Calculations on AlW4 in I4/m with PBEsol (remark: without LO-TO splitting) yield a top zone-centre optical mode of 315 cm^-1.